Calculated properties

Within WC, KNi$_2$PBr (I4mm) (at 3 GPa) is found to have a density of states within about 0.2 eV of the Fermi level of 0.700 states/eV per atom.

MgY$_2$NiAu (Cmmm) was studied in LAK, where its density of states within about 0.2 eV of the Fermi level equals 0.675 states/eV per atom.

Within PBE, FePtPdNi (Pmmm) (at 8 GPa) is found to have a density of states within about 0.2 eV of the Fermi level of 0.862 states/eV per atom, a mean Fermi velocity of 3.030 10⁵ m/s, a spin polarisation near the Fermi level of -58.43 % and a largest spin moment on one atom of 3.135 μB.

GaCu$_2$Zn (P4/mmm) (in the NiCu$_2$Zn lattice) was studied in LDA, where its density of states within about 0.2 eV of the Fermi level equals 0.212 states/eV per atom and its mean Fermi velocity equals 12.15 10⁵ m/s.

Within SCAN, FeNi$_3$ (Pmmm) is found to have a density of states within about 0.2 eV of the Fermi level of 0.686 states/eV per atom, a mean Fermi velocity of 4.072 10⁵ m/s, a spin polarisation near the Fermi level of -61.01 % and a largest spin moment on one atom of 2.984 μB. In experiments on FeNi3 (Cu3Au type, Pm-3m), the ordered moment is 2.99 μB (for Fe, ordered state).

Within LDA, NbWSe$_2$Te$_2$ (P3m1) is found to have a density of states within about 0.2 eV of the Fermi level of 0.586 states/eV per atom.

Within PBE+rVV10L, TiMoAlC (P$\bar{3}$m1) ((0001) in-plane biaxial strain of +3%) is found to have a density of states within about 0.2 eV of the Fermi level of 0.294 states/eV per atom.

SnHgSeTe (Pm) ((100) in-plane biaxial strain of +1.6%) was studied in vdW-DF (remark: doubtful: the k-mesh, or the interpolation on it, may be too coarse), where its density of states within about 0.2 eV of the Fermi level equals 0.372 states/eV per atom.